Computed values

## Fm-3m Al(111) on P63/mmc MoSe2(0001)
r²SCAN+rVV10 results
remark: this method failed a lab check: work of separation
separation work: 0.441 J m-2

## strontium palladium phosphide SrPd<sub>2</sub>P<sub>2</sub> (space group I4/mmm)
r²SCAN+rVV10 results
mass density: 6.91 g/cc
decomposition energy (negative if stable): -6 meV atom⁻¹
atomisation energy per atom: 4.51 eV per atom
total density of states (TDOS) at E<sub>F</sub>: 0.35 per eV per atom

## Nb (110) on top of corundum-type Al<sub>2</sub>O<sub>3</sub> (0001)
r²SCAN+rVV10 with HSE06 band edges results
electron injection barrier: 3.97 eV

## a-Mg<sub>0.6</sub>Y<sub>0.4</sub>O<sub>1.2</sub>/GaN insulator-semiconductor interface
dielectric-dependent PBE0 results
remark: a learned potential made the glass
theoretical insulator band gap: 5.74 eV

## ordered Bi<sub>2</sub>Se<sub>1.5</sub>S<sub>1.5</sub> (space group R3m)
r²SCAN+rVV10 results
net magnetization: 0.00 μ_B/atom

## InAs/Al0.375Ga0.625Sb on Al0.375Ga0.625Sb(001)
HSE06 + SOC results
conduction band lineup (second layer measured from the first layer): 1.20 eV
valence band lineup (first layer measured from the second layer): -0.383 eV
theoretical band gap E<sub>g</sub> of the first layer: 0.232 eV
theoretical band gap E<sub>g</sub> of the second layer: 1.05 eV

## Hf (0001) on top of baddeleyite-type HfO<sub>2</sub> (−111)
r²SCAN+rVV10 results
interfacial distance: 1.56 Å

## Nb (110) on top of Ca-terminated CaZrO<sub>3</sub> (010)
r²SCAN+rVV10 results
remark: this method failed a lab check: a work of adhesion's change between two substrates
ideal work of separation (W<sub>sep</sub>): 1.49 J m-2
work of adhesion (capped at twice the metal surface energy): 1.49 J m-2
contact angle: 113 deg

## Ho/Cd<sub>2</sub>SeTe (001) Schottky junction
r²SCAN with HSE06 band edges results
remark: this method failed a lab check: a barrier's change between two contacts on one III–V crystal; this method failed a lab check: a barrier's change between two nitrides or other such compounds on Si or Ge; 4f levels left out
electron injection barrier: -0.409 eV
hole injection barrier: 1.51 eV

## tetragonal Ti<sub>5</sub>Te<sub>4</sub> (110) deposited on tetragonal Ba<sub>2</sub>ZrO<sub>4</sub> (110)
r²SCAN+rVV10 with HSE06 band edges results
remark: this method failed a lab check: a barrier's change between two metals on one substrate
electron injection barrier: 0.234 eV
hole injection barrier: 4.38 eV

## yttrium zinc silicide Y<sub>2</sub>Zn<sub>5</sub>Si (space group Cmcm)
r²SCAN results
E<sub>f</sub>: -0.51 eV per atom

## P-3m1 TiTe2(0001) on P63/m Sr3GaN3(0001)
r²SCAN+rVV10 results
minimum distance across the interface d<sub>min</sub>: 3.34 Å
dipole potential step across the interface: 1.60 eV